{"compound": "B substituting for Si at the Σ5 (310)[001] symmetric tilt grain boundary in fluorite CoSi2", "system": "segregant areal density 1.12 nm^-2", "method": "LAK + Landauer transport", "remark": "the same calculation in r2SCAN missed its lab check on pure metals' clean boundaries; a lower structure may exist; may not be converged", "change in specific resistance relative to the clean grain boundary [fΩ m²]": 0.41, "resistance–area product (RA) [fΩ m²]": 2.88, "mean electron reflectivity [%]": 69.4, "areal Landauer conductance [×10¹⁵ S/m²]": 0.2406}
{"compound": "O impurity in a Σ3(110) twist boundary of BCC Mo", "system": "interstitial, 1.19 solute atoms/nm²", "method": "LAK + Landauer transport", "remark": "the same calculation in r2SCAN missed its lab check on pure metals' clean boundaries; may not be converged", "change in specific resistance relative to the clean grain boundary [fΩ m²]": 0.106, "resistance–area product (RA) [fΩ m²]": 0.897, "mean electron reflectivity [%]": 49.9, "areal Landauer conductance [×10¹⁵ S/m²]": 0.5566}
{"compound": "S substituting for Al at the (101)[010] symmetric tilt grain boundary in θ-CuAl₂", "system": "segregant areal density 1.08 nm^-2", "method": "LAK + Landauer transport", "remark": "the same calculation in r2SCAN missed its lab check on pure metals' clean boundaries; a lower structure of the clean boundary exists; may not be converged", "change in specific resistance relative to the clean grain boundary [fΩ m²]": 0.105, "resistance–area product (RA) [fΩ m²]": 0.782, "mean electron reflectivity [%]": 42.8, "areal Landauer conductance [×10¹⁵ S/m²]": 0.5475}
{"compound": "carbon at a Σ7 (321)[1̄11] symmetrical tilt grain boundary in body-centered cubic tungsten", "system": "interstitial, 1.06 solute atoms/nm²", "method": "LAK + Landauer transport", "remark": "the same calculation in r2SCAN missed its lab check on pure metals' clean boundaries; may not be converged", "change in specific resistance relative to the clean grain boundary [fΩ m²]": -0.010, "resistance–area product (RA) [fΩ m²]": 1.37, "mean electron reflectivity [%]": 49.8, "areal Landauer conductance [×10¹⁵ S/m²]": 0.3645}
{"compound": "O at the asymmetric grain boundary (Σ75, 52.2°, (3 4̄ 0)/(2 1̄1 10)) in face-centered cubic Cu", "system": "minimum-energy arrangement found, solute density 2.09 atoms nm⁻²", "method": "PBEsol + Landauer transport", "remark": "the same calculation in r2SCAN missed its lab check on pure metals' clean boundaries; the solute changed the boundary's structure", "change in specific resistance relative to the clean grain boundary [fΩ m²]": 0.187, "resistance–area product (RA) [fΩ m²]": 0.382, "mean electron reflectivity [%]": 30.9, "areal Landauer conductance [×10¹⁵ S/m²]": 0.8081}
{"compound": "Σ5 (310)[001] symmetric tilt GB in CsCl-type NiAl with S on Ni sites", "system": "segregant areal density 1.29 nm^-2", "method": "r2SCAN + Landauer transport", "remark": "this method missed its lab check on pure metals' clean boundaries; may not be converged", "change in specific resistance relative to the clean grain boundary [fΩ m²]": 0.222, "resistance–area product (RA) [fΩ m²]": 0.797, "mean electron reflectivity [%]": 44.4, "areal Landauer conductance [×10¹⁵ S/m²]": 0.5567}
{"compound": "B substituting for Si at the (101) twin boundary in MnP-type NiSi", "system": "1.98 solute atoms per nm²", "method": "LAK + Landauer transport", "remark": "the same calculation in r2SCAN missed its lab check on pure metals' clean boundaries; a lower structure may exist; may not be converged", "change in specific resistance relative to the clean grain boundary [fΩ m²]": 0.33, "resistance–area product (RA) [fΩ m²]": 2.08, "mean electron reflectivity [%]": 56.3, "areal Landauer conductance [×10¹⁵ S/m²]": 0.2702}
{"compound": "interstitial C solute at the asymmetric 52.2° Σ75 (3 4̄ 0)/(2 1̄1 10) boundary in fcc Rh", "system": "stability rank 100 (of 141 sites, from the most stable down) by ML interatomic potential, 0.92 solute atoms per nm² of area", "method": "PBEsol + Landauer transport", "remark": "the same calculation in r2SCAN missed its lab check on pure metals' clean boundaries; it moved off that site as it relaxed", "change in specific resistance relative to the clean grain boundary [fΩ m²]": 0.010, "resistance–area product (RA) [fΩ m²]": 0.433, "average reflection probability R for electrons incident from the (3 4̄ 0) grain [%]": 50.3, "average reflection probability R for electrons incident from the (2 1̄1 10) grain [%]": 49.8, "areal Landauer conductance [×10¹⁵ S/m²]": 1.156}
{"compound": "Co at the (202̄1)[12̄10] symmetric tilt boundary in hexagonal close-packed Ru", "system": "dopant on Ru site, 4.18 dopant atoms/nm²", "method": "LDA + Landauer transport", "remark": "the same calculation in r2SCAN missed its lab check on pure metals' clean boundaries; what a magnetic solute adds depends strongly on the functional; the functionals differ on the solute's moment; may not be converged; its magnetic state is unsure", "change in specific resistance relative to the clean grain boundary [fΩ m²]": 0.093, "resistance–area product (RA) [fΩ m²]": 0.559, "mean electron reflectivity [%]": 45.7, "areal Landauer conductance [×10¹⁵ S/m²]": 0.8162}
{"compound": "Si substituting for Mo at the (112)[1-10] symmetric tilt grain boundary in C11b MoSi2", "system": "1.22 solute atoms per nm²", "method": "r2SCAN + Landauer transport", "remark": "this method missed its lab check on pure metals' clean boundaries; may not be converged; sensitive to the cell, as the crystal has few channels", "change in specific resistance relative to the clean grain boundary [fΩ m²]": 7.5, "resistance–area product (RA) [fΩ m²]": 22.4, "mean electron reflectivity [%]": 74.4, "areal Landauer conductance [×10¹⁵ S/m²]": 0.03324}
{"compound": "Al at the Σ9 (221)[11̄0] symmetric tilt boundary in face-centred cubic Ir", "system": "dopant on Ir site, 4.51 dopant atoms/nm²", "method": "PBEsol + Landauer transport", "remark": "the same calculation in r2SCAN missed its lab check on pure metals' clean boundaries; may not be converged", "change in specific resistance relative to the clean grain boundary [fΩ m²]": 0.326, "resistance–area product (RA) [fΩ m²]": 0.936, "mean electron reflectivity [%]": 64.9, "areal Landauer conductance [×10¹⁵ S/m²]": 0.6932}
{"compound": "interstitial H at the Σ3 (112)[1-10] symmetric tilt grain boundary in CsCl-type RuAl", "system": "2.29 solute atoms per nm²", "method": "r2SCAN + Landauer transport", "remark": "this method missed its lab check on pure metals' clean boundaries", "change in specific resistance relative to the clean grain boundary [fΩ m²]": -0.027, "resistance–area product (RA) [fΩ m²]": 0.627, "mean electron reflectivity [%]": 46.2, "areal Landauer conductance [×10¹⁵ S/m²]": 0.7361}
{"compound": "W substituting for Ti at the (113) twin boundary in C54 TiSi₂", "system": "1.4 solute atoms per square nanometre, a-axis shortest, c-axis longest", "method": "PBEsol + Landauer transport", "remark": "the same calculation in r2SCAN missed its lab check on pure metals' clean boundaries; the solute hardly binds there; the solute's site lies off the boundary plane; may not be converged", "change in specific resistance relative to the clean grain boundary [fΩ m²]": 0.26, "resistance–area product (RA) [fΩ m²]": 1.92, "mean electron reflectivity [%]": 53.5, "areal Landauer conductance [×10¹⁵ S/m²]": 0.2791}
{"compound": "Σ5 (210) symmetric tilt grain boundary about the [001] axis in L12 Al₃Sc, with Ag substituting for Al", "system": "segregant areal density 2.68 nm^-2", "method": "LAK + Landauer transport", "remark": "the same calculation in r2SCAN missed its lab check on pure metals' clean boundaries; may not be converged", "change in specific resistance relative to the clean grain boundary [fΩ m²]": 0.79, "resistance–area product (RA) [fΩ m²]": 2.35, "mean electron reflectivity [%]": 57.5, "areal Landauer conductance [×10¹⁵ S/m²]": 0.2443}
{"compound": "Cu at the Σ9 (221)[11̄0] symmetric tilt boundary in face-centred cubic Al", "system": "interstitial, 4.18 solute atoms/nm²", "method": "PBEsol + Landauer transport", "remark": "the same calculation in r2SCAN missed its lab check on pure metals' clean boundaries; the solute changed the boundary's structure; may not be converged", "change in specific resistance relative to the clean grain boundary [fΩ m²]": 0.029, "resistance–area product (RA) [fΩ m²]": 0.375, "mean electron reflectivity [%]": 35.4, "areal Landauer conductance [×10¹⁵ S/m²]": 0.9437}